Ni2 Pt7 in P-31m, P = 7.5 GPa; vdW-DF-cx; net magnetization: 0.35 μ_B/atom
ordered Sn0.375Ge0.625 in P-4m2; DFT-r2SCAN (remark: without LO-TO splitting); maximum zone-center phonon frequency (no LO-TO splitting): 258 cm⁻¹
Cu4 In1 Lu1 in F-43m, +1.2% equibiaxial strain in (001); DFT-r2SCAN (remark: without LO-TO splitting); maximum zone-center phonon frequency (no LO-TO splitting): 273 cm⁻¹
Li3 Se2 Ta1 Te2 in Cmm2; MACE-MPA-0 (machine-learned potential); bulk modulus K: 14 GPa
Cd2Si2P3Bi in C2; MACE-MPA-0 (machine-learned potential); ΔHf: -0.04 eV per atom
beta-Ti3Au in Pm-3n; PET-OMAD-S (machine-learned potential); longitudinal sound speed in the polycrystalline material: 5.161 km/s; transverse acoustic velocity vT in polycrystalline form: 2.919 km/s; Debye temperature (elastic): 383.6 K
Ag1 Cu1 Pd2 Sn8 in I4/mmm; rev-vdW-DF2; bulk modulus K: 62 GPa
MgCdCu2 in I4/mmm, on the lattice of MgAgCu2; DFT-r2SCAN; ρλ perpendicular to the c-axis: 8.954 10⁻¹⁶ Ω m²; ρ × λ parallel to the c axis: 8.127 10⁻¹⁶ Ω m²
Ga2 In1 P3 in I-4m2, P = 4 GPa; GFN1-xTB (tight binding) (remark: without LO-TO splitting); maximum zone-center phonon frequency (no LO-TO splitting): 376 cm⁻¹
Cd1 O1 Sc2 Zr1 in P4/mmm; MACE-MPA-0 (machine-learned potential) (remark: without LO-TO splitting); maximum zone-center phonon frequency (no LO-TO splitting): 395 cm⁻¹
Cd1 Cu2 S4 Ti1 in I-42m, -0.5% strain applied along the [100] axis; PBEsol+SOC; calculated electronic band gap: 0.62 eV
Be5 Nb1 O6 in C2/m; DFT-PBEsol; ΔHf: -1.91 eV per atom
ordered AgBiS1.5Se0.5 in C2, lattice parameters set to Ag2Tl2S3Se values; PET-MAD-S 1.6 (machine-learned potential); lowest q = 0 optical phonon frequency ν_opt (minus sign if imaginary): -41.99 cm⁻¹
Mg1 Pb2 S3 in Immm; BLYP; cell volume per atom: 25.9 Å3/atom
As1 Ca1 Ge1 Ru2 in I4mm, +0.5% equibiaxial strain in (100); DFT-HSE06; DOS near EF (about ±0.2 eV): 0.380 states/eV per atom; total energy per atom referenced to zero strain: 0.627 meV per atom; ⟨σ∥⟩ (tension positive): 1.138 GPa
ordered Ta0.25Nb0.75Se2 in R3m; vdW-DF3-opt2; cell volume per atom: 21.8 Å3/atom
Pd2AuAl in P4/mmm; DFT-r2SCAN; ρλ perpendicular to the c-axis: 11.64 10⁻¹⁶ Ω m²; ρ × λ parallel to the c axis: 9.672 10⁻¹⁶ Ω m²
MgZnGa in P63/mmc; HSEsol; lowest q = 0 optical phonon frequency ν_opt (minus sign if imaginary): -40.00 cm⁻¹
ordered Cd0.25Zn0.75S0.5Se0.5 in Pm; DFT-r2SCAN; lowest q = 0 optical phonon frequency ν_opt (minus sign if imaginary): 48.66 cm⁻¹
Ge2SSeTe2 in P3m1; DFT (LDA); ΔHf: -0.08 eV per atom
Al5 Ru1 in P-3m1; r2SCAN+SOC; cell volume per atom: 15.4 Å3/atom
Sc3AsS2Se4 in Cm; r2SCAN+D3(BJ); cell volume per atom: 22.7 Å3/atom
ordered W0.5Mo0.5S1.75Se0.25 in P3m1, +1.5% equibiaxial strain in (0001); DFT (LDA); calculated direct band gap: 1.113 eV
Ag3 Au1 Se1 Te1 in R3, +0.8% equibiaxial strain in (0001); PET-MAD-S 1.6 (machine-learned potential) (remark: without LO-TO splitting); maximum zone-center phonon frequency (no LO-TO splitting): 196 cm⁻¹
Mn1 Pb1 Rh1 Ti1 in F-43m; optB88-vdW (remark: without LO-TO splitting); maximum zone-center phonon frequency (no LO-TO splitting): 210 cm⁻¹
Cu2ZnGeTeS3 in Cm; DFT-PBEsol; largest normal-mode wavenumber at the simulation cell's Brillouin-zone center: 347.7 cm⁻¹; E_mix (ref. Cu2ZnGeTe4 and Cu2ZnGeS4, both I-42m): 33.30 meV per atom
La1 Sn1 Zn1 in I4/mmm; DFT-r2SCAN (remark: doubtful: the average over energy may be far from the value at the Fermi level itself, and can even change the other way); DOS near EF (about ±0.2 eV): 0.419 states/eV per atom
Al1 C1 Ti1 in P4/nmm; DFT-HSE06 (remark: doubtful: it includes the strain energy of another functional's geometry); ΔHf: -0.55 eV per atom
Ti3Ga in Pm-3n; DFT-PBEsol (remark: without LO-TO splitting); maximum zone-center phonon frequency (no LO-TO splitting): 332 cm⁻¹
As4 Cd1 Ga2 Ge1 in I-42m, lattice parameters set to CdGa2SnAs4 values; DFT-r2SCAN; lowest q = 0 optical phonon frequency ν_opt (minus sign if imaginary): 66.05 cm⁻¹
Cu1 Rh1 in Pm-3m; DFT-r2SCAN (remark: without LO-TO splitting); maximum zone-center phonon frequency (no LO-TO splitting): 237 cm⁻¹
Al1 Ti2 in Cmcm; DFT-r2SCAN; electron-phonon coupling constant λ: 0.508; electron mean free path (EMFP) at 300 K: 2.788 nm